amorphous InGaZnO4 (cooled at 3 K/ps), In atom (bonded to 6 O; to 5 O without the defect; 2.69 Å from the defect) at interstitial H (charge +1; as a hydroxyl; nearest metals Ga at 2.5 Å, Ga at 2.6 Å, In at 2.6 Å, In at 2.7 Å and In at 2.7 Å); r2SCAN (remark: such values missed their lab check, which had only other elements; a learned potential made the glass; the sign means little, as η is near 1); indium-115 quadrupolar coupling C_Q: -286 MHz; quadrupole asymmetry parameter η: 0.97
aqueous [Ti(C9H6NO)(OH)3(H2O)], distorted octahedral, singlet, ligand bound by 1 phenolic O and 1 ring N; ligand, in any protonation state: 8-hydroxyquinolinate; ωB97M-V/SMD//B3LYP-D4 with no outer waters; Wiberg bond order from Ti to the ligand's phenolic O: 0.59; Ti–N(ring) Wiberg bond index: 0.32; smallest Ti–O(hydroxide) Wiberg bond index (WBI): 0.89; WBI_max(Ti–OH): 0.95; Wiberg bond order between Ti and coordinated water: 0.21
gas-phase reaction HfCpCl3 + SiH(OSiH3)3 → HfHCpCl2 + SiCl(OSiH3)3, second reactant: a molecular model of a hydride; surface modeled: silica; ωB97X-D3(BJ); 298 K reaction entropy at 1 bar: 15.9 J/(mol K); zero-point energy correction to the reaction enthalpy: -5.7 kJ/mol
the reaction cyclo[CH(SiCl)CHCHCHCH]* → cyclo[CH(Si)CHCHCHCH]* + Cl* on Mo/Si-terminated tetragonal MoSi2(110); RPBE//rev-vdW-DF2 (remark: the saddle is mainly another motion than the bond's breaking); activation energy from the adsorbed reactant: 0.49 eV
isolated slab with 5 metal-atom layers built from bulk ferroelectric Pca21 HfO2 in the (111) orientation, c-axis polarization, NH-for-O substitution on both sides of the slab (4 per side, cell area 45 Å²); r2SCAN+rVV10 (remark: not checked against measurements; includes the effect of the field from its faces' net charge); area-normalized excess energy ΔE/2A (average of both faces, relative to the crystal and free NH3 and H2O at 0 K): 3.353 J m-2; relative energy ΔE with the bulk m-phase (P21/c) and isolated NH3 and H2O at 0 K as reference states: 984.7 meV per cation; total-energy change per substitution of NH for O on the bare film, with uptake of NH3 and release of H2O (negative when energetically favoured): 1.114 eV
a-InGaO (In:Ga = 1:2), O atom (bonded to 1 In and 2 Ga at 1.83 to 2.28 Å), pristine, quenched model 2; HSE06 on r2SCAN geometries (remark: such values missed their lab check; a learned potential made the glass); electric quadrupole coupling constant C_Q of the O-17 nucleus: -5.46 MHz
gaseous Ru(OH)2, name: dihydroxoruthenium; PBE0-D3(BJ)//ωB97X-D3(BJ) (remark: not checked against measurements; a ground state's spin is unsure); AIE: 8.61 eV
AlCpCl adsorbed on Al/Ni-terminated NiAl(110); rev-vdW-DF2; d(Al_ads–Ni_surf), shortest: 2.41 angstrom; shortest Al_ads–Al_surf distance: 2.84 angstrom; d(Cl_ads–Al_surf), shortest: 2.53 angstrom; maximum C–C bond distance in the adsorbate: 1.46 angstrom; d_max(Al-C) within the adsorbate: 2.20 angstrom; d_Al–Cl of the adsorbed species: 2.29 angstrom
perovskite polymorph of BaZrO3, (110) film coherently strained by -2% in plane, Imma space group; HSE06 on r2SCAN+rVV10 geometries (remark: not checked against measurements); computed Eg: 4.80 eV
amorphous Ga-Zn oxide (Ga:Zn = 1:1), Ga atom (neighbours O at 1.82, 1.82 and 1.87 Å; nearest metal Zn at 2.71 Å; 1.87 Å from the defect) at an O vacancy (charge +1; the missing O was bonded to 2 Ga and 1 Zn; nearest metals Ga at 1.9 Å, Zn at 2.2 Å, Ga at 2.9 Å, Ga at 3.0 Å and Ga at 3.6 Å); HSE06 on r2SCAN geometries (remark: a learned potential made the glass; this form is never the stable one in HSE06); s contribution to the local spin moment in the PAW sphere: 0.045 electrons; p component of the local spin magnetization in the PAW sphere: 0.082 electrons; d-orbital spin population in the atom's PAW sphere: 0.016 electrons
4-atom W cluster on the Rh(111) surface, lowest-energy structure found, unreacted with the surface; PBEsol (remark: the same calculation in r2SCAN+rVV10 missed its lab check); binding energy per atom relative to isolated adatoms (positive = bound): 0.36 eV; E_detach (one atom to an isolated adatom): 0.61 eV; formation energy per metal atom (reference: bulk metal): 1.52 eV; per-atom atomization energy of the supported cluster, to free atoms and the bare surface: 7.62 eV; energy to split into supported clusters of 2 and 2 atoms: 1.90 eV
isolated slab with 6 metal-atom layers built from bulk ferroelectric Pca21 Hf0.5Zr0.5O2 in the (100) orientation, polar axis c, Hf and Zr in alternate planes, 1×2 cell, bare, doped with 1 Si for Hf per 51 Å² cell, dopants in the middle layers; r2SCAN on r2SCAN+rVV10 geometries (remark: not checked against measurements; includes the doped film's leaving its phase; its sign can depend on which middle layer the dopants took); doping-induced change in the vacuum-level step (face with the higher undoped vacuum level minus face with the lower): -0.04 eV
4H-SiC with SiO2 films on its polar faces (model 4), Si atom (bonded to 4 O at 1.59 to 1.63 Å; 4.7 Å into the amorphous SiO2 from the interface at the Si face (0001) of 4H-SiC) in a stack; HSE06 (remark: one small model of the interface); q_Si (IAO, ground state): 1.85 e
amorphous multicomponent oxide with In, Ga and Zn cations in a mole ratio of 1:2:1, Zn atom (neighbours O at 1.94, 1.97, 2.01 and 2.05 Å; nearest metal In at 2.96 Å; 4.78 Å from the defect) at an O vacancy holding two H (charge +1; as H2; the missing O was bonded to 1 In, 1 Ga and 1 Zn; nearest metals Ga at 2.0 Å, Zn at 2.0 Å, In at 2.9 Å, Ga at 3.1 Å and Ga at 3.2 Å); LAK on r2SCAN geometries (remark: a learned potential made the glass; this form is never the stable one in HSE06); s contribution to the local spin moment in the PAW sphere: 0.003 electrons; p component of the local spin magnetization in the PAW sphere: 0.003 electrons; d-orbital spin population in the atom's PAW sphere: 0.001 electrons
Ge–Si bond cleavage in Ge(SiH3)(OH)2-SiH3 (a cluster model of SiGe) by F⁻ in aqueous solution, 6 additional explicit water molecules, 1 M etchant, direct pathway without adduct formation; LC-ωPBE-D3(BJ)/SMD//B3LYP-D4 (remark: this method missed its lab check; the change with temperature is unreliable; ωB97M-V's barriers for Ge and SiGe are far above those from measured etch rates); log10(k_Eyring/s⁻¹) per bond at 80 °C with 1 mol/L etchant: -9.1
GaMe3 adsorbed on Si(100)-(2×1), with one F on each dimer atom, coverage 0.85 per nm², reacted: split into GaC2H6 (on Si) and CH3 (on Si), 1 Ga-C bond opened; ωB97M-V//r2SCAN+rVV10 (remark: not checked against measurements; other products may be lower); reaction energy for chemisorption from the gas, with reaction at the surface (negative = exothermic): -1.25 eV
Au (Fm-3m), Rh on Au's site at the top of the slip by 1/6[11-2] on (111); r2SCAN; Bader charge of Rh at the site nearest the fault plane: 0.14 e; nearest-neighbor distance of Rh on the site nearest the fault plane: 2.816 angstrom; net atomic charge of Rh from Bader analysis, far from the fault: 0.14 e; nearest-neighbor distance of Rh far from the fault: 2.876 angstrom; relaxation volume far from the fault: -4.1 Å3
TaN(10-11) surface reaction Ta(NH)Br4* → TaNBr4* + H* (ε phase, N-terminated slab); rev-vdW-DF2 (remark: this method puts whole depositions too far uphill); ΔrE for separately adsorbed species: -0.89 eV
the reaction TiI* → Ti* + I* on Si/Ti-terminated Ti5Si3(0001); rev-vdW-DF2 (remark: this method missed its lab check; the saddle has no imaginary mode on a rigid slab); activation energy from the adsorbed reactant: 0.10 eV
adsorbed O atom on the bare (111) surface of copper, θ = 1.14 nm⁻²; r2SCAN+rVV10; net atoms-in-molecules (Bader) charge on the adsorbate: -1.00 e; work function shift upon adsorption: 0.22 eV; absolute Hirshfeld spin moment of the adsorbate: 0.00 Bohr magnetons
the gas-phase reaction In(dmamp)3 → In(dmamp)2 + dmamp, dmamp: 1-dimethylamino-2-methyl-2-propoxo; a collision-limit estimate on r2SCAN-D4//PBE0-D3(BJ) (remark: not checked against measurements); upper-limit estimate of log10(k∞ / s⁻¹) at T = 200 °C: -11.1; upper-limit estimate of log10(k∞ / s⁻¹) at T = 300 °C: -5.2; upper-limit estimate of log10(k∞ / s⁻¹) at T = 400 °C: -1.0
reaction AlH3(N(CH3)3)* → AlH3* + N(CH3)3* on Al-terminated θ-CuAl2(001) precovered with 1.1 dmap per nm², 1.83 nm² cell, dmap: 1-dimethylamino-2-propoxide; harmonic transition-state theory on optB88-vdW//rev-vdW-DF2 (remark: the same calculation in rev-vdW-DF2 missed its lab check on clean surfaces' barriers; the surface itself rearranges; no saddle was found on the path; may be too fast, as any rise to the separated fragments isn't counted); log₁₀ of the forward rate constant kf (s⁻¹) at 200 °C: 9.1; log₁₀ of the forward rate constant kf (s⁻¹) at 300 °C: 10.1; log₁₀ of the forward rate constant kf (s⁻¹) at 400 °C: 10.9; log10(sr) at 300 °C, with sr the reactive sticking coefficient without blocking by the layer: 0.0
La3Ni3Zn (Cmcm), r2SCAN structure, axes a < b < c; r2SCAN + Boltzmann transport with a constant mean free path (remark: this method missed its lab check; a component's sign depends on the scattering that is assumed); ordinary Hall coefficient R0 at 295 K in a weak field parallel to a (negative for electron-like carriers): -6.84 ×10⁻¹⁰ m³/C; low-field ordinary Hall constant at 295 K for a field applied along the b direction (positive if hole-like): 0.586 ×10⁻¹⁰ m³/C; ordinary Hall resistivity per unit field ρH/B at 295 K for weak B along c (negative for electron-like conduction): -1.09 ×10⁻¹⁰ m³/C; direction-averaged initial slope dρ_H/dB of the ordinary Hall resistivity at 295 K (negative if electron-like): -2.45 ×10⁻¹⁰ m³/C
a-GaZnO (Ga:Zn = 1:2), O atom (bonded to 4 Zn; 3.29 Å from the defect) at an O vacancy holding one H (charge +1; as H on metal; the missing O was bonded to 4 Zn; nearest metals Zn at 1.8 Å, Zn at 2.0 Å, Zn at 2.5 Å, Zn at 3.0 Å and Ga at 3.0 Å); HSE06 on r2SCAN geometries (remark: such values missed their lab check; a learned potential made the glass); electric quadrupole coupling constant C_Q of the O-17 nucleus: -1.90 MHz
SrTiO3/SrZrO3 superlattice (perovskite structure, (111) orientation), period of 3 + 1 cation planes, relaxed to zero stress, P-1, pseudocubic frame with a ≤ b ≤ c; LDA (remark: the same calculation in PBEsol on the r2SCAN+rVV10 structure missed its lab check); electronic dielectric constant along a: 5.82; high-frequency dielectric constant along b: 5.78; high-frequency relative permittivity parallel to the c axis: 5.84
post-reaction complex for the gas-phase ligand metathesis HfF4 + Si2H6 → HfHF3 + SiH3SiH2F, 2S+1 = 1; ωB97X-D3(BJ); entropy with respect to the infinitely separated reactants (298 K, 1 bar): -135.2 J/(mol K); Hirshfeld charge of the first reactant fragment: -0.10 e
slab model of the tetragonal ZrO2 (112) surface (P42/nmc, free-standing, 8 cation layers), indexed with a = 3.6 Å, b = 3.6 Å, c = 5.2 Å, no adsorbates; r2SCAN+rVV10 (remark: not checked against measurements; it may have no barrier to the lower form; only metastable; the k-mesh can miss a band edge); E_vac − E_CBM(bulk) averaged over both faces: 1.67 eV
reaction of [TaO(OH)4(H2O)]⁻ with H3PO4 in water to give [Ta(HPO4)(OH)4(H2O)]⁻ and H2O, ligand, in any protonation state: phosphate; ωB97M-V/SMD//B3LYP-D4 with 12 explicit outer waters plus a DLPNO-CCSD(T) correction found without them (remark: not checked against measurements, and ωB97M-V/SMD's mean absolute error on binding constants is 1.8 log units); base-10 logarithm of the equilibrium constant at 25 °C: 3.3
elementary step CH2CC* + O* → CHCC* + OH* on Mo(111); optB88-vdW//rev-vdW-DF2 (remark: not checked against measurements); ΔrE for separately adsorbed species: 0.63 eV
Zn0.67Mg0.33O (wurtzite), Hf content 4.17% of cation sites, compensating cation vacancies 4.17% of cation sites, σ = 0, monodomain, single SQS configuration, Zn28Mg16Hf2O48; LDA (remark: not checked against measurements); piezoelectric coefficient e33: 1.78 C/m2; piezoelectric coefficient e31: -0.51 C/m2; piezoelectric coefficient e15: -0.39 C/m2; e31,f: -1.94 C/m2
CHCHCHCHC adsorbed on Si-terminated ZrSi2(021) (axes c < a < b); rev-vdW-DF2 (remark: this method missed its lab check); formation energy w.r.t. CH4(g) + H2(g): 5.39 eV
an adatom of O on free-standing monolayer BiOCl; rev-vdW-DF2 (remark: the same atoms are lower as another defect; not checked against measurements); neutral defect formation energy referenced to O2 gas: 2.15 eV